crystal  space group  case  functional  result
Y₄SeS₃Cl₄  Fmm2  -  MACE-MPA-0+D3(BJ) (machine-learned potential)  ΔHf -2.31 eV atom⁻¹
CuIn₃Sb₂Te₂  P-4m2  under uniaxial strain of -3% in the [100] direction  BEEF-vdW  ΔE vs. the undeformed cell 4.807 meV atom⁻¹; axial stress under uniaxial loading (tensile positive) -1.494 GPa
orthorhombic perovskite lanthanum indate  -  under uniaxial strain of -1.5% in the [100] direction  HSE06  calculated lowest direct bandgap 4.364 eV; ΔE vs. the undeformed cell 1.640 meV atom⁻¹; axial stress under uniaxial loading (tensile positive) -2.486 GPa
InGa₂AlP₄  P-42m  -  r²SCAN  ρ 3.897 g/cc; mean NN distance 2.395 angstrom; cell parameter a 5.562 angstrom; unit cell dimension c 5.581 angstrom; average distance from the P site to its 4 nearest neighbors 2.413 angstrom